{"compound": "high-temperature tetragonal NbPO5", "system": "Si_P, sublattice concentration 1/4", "method": "SevenNet-0 (machine-learned potential)", "substitution energy [eV]": 0.08}
{"compound": "KMgScN2", "space_group": "P-4m2", "system": "In substituting for Mg, 1 in 8", "method": "DFT-r2SCAN", "remark": "doubtful: it includes the strain energy of another functional's geometry", "substitution energy [eV]": 2.63}
{"compound": "antifluorite Mg2Si", "system": "Cu_Mg, sublattice concentration 1/32", "method": "r2SCAN+rVV10", "remark": "doubtful", "substitution energy [eV]": 1.23}
{"compound": "AgP2", "space_group": "P21/c, #14", "system": "Se_P (5-fold site), sublattice concentration 1/16", "method": "PET-OMat-S (machine-learned potential)", "substitution energy [eV]": 0.49}
{"compound": "GeSi3O8", "space_group": "Cmmm, #65", "system": "Al_Si (site 2 of 2), sublattice concentration 1/6", "method": "PET-MAD-S 1.6 (machine-learned potential)", "substitution energy [eV]": 1.25}
{"compound": "Cd3S2Se", "space_group": "Cm, #8", "system": "As_Se (site 1 of 2), sublattice concentration 1/6", "method": "PET-MAD-S 1.6 (machine-learned potential)", "substitution energy [eV]": 2.03}
{"compound": "Sc3In2N5", "space_group": "C2/m, #12", "system": "Ti_Sc (site 1 of 2), sublattice concentration 1/9", "method": "DFT-PBEsol", "substitution energy [eV]": 1.39}
{"compound": "CuZnSe2", "space_group": "R3m, #160", "system": "In_Cu, sublattice concentration 1/7", "method": "RPBE", "remark": "doubtful: it includes the strain energy of another functional's geometry", "substitution energy [eV]": -1.57}
{"compound": "Ti6AlSiC4", "space_group": "P-6m2", "system": "B substituting for C (site 1 of 2), 1 in 16", "method": "DFT-PBEsol", "substitution energy [eV]": 1.39}
{"compound": "InAl2As3", "space_group": "P3m1", "system": "Pb substituting for Al (site 1 of 2), under -1% of biaxial strain in the (0001) plane ({111} on the underlying cubic axes), 1 in 8", "method": "LAK", "remark": "doubtful: it includes the strain energy of another functional's geometry", "substitution energy [eV]": 2.26}
{"compound": "TiSiC2", "space_group": "P3m1, #156", "system": "P_C (site 8 of 8), sublattice concentration 1/24", "method": "DFT-PBEsol", "remark": "doubtful: it includes the strain energy of another functional's geometry", "substitution energy [eV]": -0.29}
{"compound": "Si3Ge2Sn", "space_group": "P3m1, #156", "system": "P_Ge (site 4 of 4), sublattice concentration 1/12", "method": "vdW-DF-C09", "remark": "doubtful: it includes the strain energy of another functional's geometry", "substitution energy [eV]": 0.59}
{"compound": "Ge5HfN8", "space_group": "Pm, #6", "system": "O_N (site 1 of 8), sublattice concentration 1/16", "method": "SevenNet-l3i5 (machine-learned potential)", "substitution energy [eV]": -1.83}
{"compound": "GeC3O8", "space_group": "C2, #5", "system": "Ga_C (site 2 of 2), sublattice concentration 1/6", "method": "DFT-r2SCAN", "remark": "doubtful: it includes the strain energy of another functional's geometry", "substitution energy [eV]": -1.86}
{"compound": "Mg4ZnO5", "space_group": "Immm", "system": "In substituting for Zn, 1 in 5", "method": "PET-OMat-S (machine-learned potential)", "substitution energy [eV]": 1.96}
{"compound": "CoAl6", "space_group": "R-3m, #166", "system": "Ga_Al (site 1 of 3), sublattice concentration 1/24", "method": "MACE-MPA-0 (machine-learned potential)", "substitution energy [eV]": 0.22}
{"compound": "Cr2AgTe4", "space_group": "I41/amd, #141", "system": "Li_Ag, sublattice concentration 1/4", "method": "SevenNet-l3i5 (machine-learned potential)", "substitution energy [eV]": -1.38}
{"compound": "SrCu2Sb2", "space_group": "Cmme", "system": "Pd substituting for Cu (5-fold site), 1 in 12", "method": "vdW-DF-C09", "remark": "doubtful: it includes the strain energy of another functional's geometry", "substitution energy [eV]": -0.83}
{"compound": "WSeTe", "space_group": "P63mc", "system": "V substituting for W, under -1.5% of biaxial strain in the (0001) plane, 1 in 8", "method": "PBE+D3(BJ)", "substitution energy [eV]": -0.34}
{"compound": "Ga6N5P", "space_group": "Cm", "system": "Se substituting for N (site 3 of 5), 1 in 10", "method": "AM05", "remark": "doubtful: it includes the strain energy of another functional's geometry", "substitution energy [eV]": 2.26}
{"compound": "BaCaF2Cl2", "space_group": "P4mm, #99", "system": "S_F, sublattice concentration 1/8", "method": "DFT (LDA)", "substitution energy [eV]": 5.97}
{"compound": "CuZn", "space_group": "R-3m, #166", "system": "Mg_Zn, sublattice concentration 1/16", "method": "DFT-PBE", "remark": "doubtful: it includes the strain energy of another functional's geometry", "substitution energy [eV]": 0.26}
{"compound": "LiAg2", "space_group": "P-3m1, #164", "system": "Cd_Li, sublattice concentration 1/9", "method": "DFT-PBE", "substitution energy [eV]": 0.00}
{"compound": "CdAl2O4", "space_group": "I41/amd, #141", "system": "Tl_Cd, sublattice concentration 1/4", "method": "SevenNet-0 (machine-learned potential)", "substitution energy [eV]": 1.81}
{"compound": "layered hexagonal AlN", "system": "Mg_Al, sublattice concentration 1/16", "method": "PET-OMat-S+D3(BJ) (machine-learned potential)", "substitution energy [eV]": 2.02}
{"compound": "B3 AlP", "system": "S_P, sublattice concentration 1/27", "method": "PET-OMAD-S+D3(BJ) (machine-learned potential)", "substitution energy [eV]": -1.13}
{"compound": "SrS2", "space_group": "I4/mcm", "system": "Br substituting for S, 1 in 16", "method": "DFT-r2SCAN", "substitution energy [eV]": 0.41}
{"compound": "ZnSiPAs", "space_group": "R3m, #160", "system": "Li_Zn, sublattice concentration 1/7", "method": "rev-vdW-DF2", "substitution energy [eV]": -0.26}
{"compound": "Ge6S2SeTe3", "space_group": "P1, #1", "system": "P_S (site 1 of 2), sublattice concentration 1/4", "method": "DFT-PBEsol", "substitution energy [eV]": 0.75}
{"compound": "YSc3AlN5", "space_group": "Cm, #8", "system": "O_N (next to 4 Sc and 2 Y), sublattice concentration 1/15", "method": "DFT-r2SCAN", "substitution energy [eV]": -3.01}
{"compound": "TaRe", "space_group": "Cmmm, #65", "system": "Mo_Re, sublattice concentration 1/16", "method": "DFT-PBE", "substitution energy [eV]": -0.07}
{"compound": "InN", "system": "Cd_In, sublattice concentration 1/18", "method": "revPBE", "remark": "doubtful: it includes the strain energy of another functional's geometry", "substitution energy [eV]": 2.07}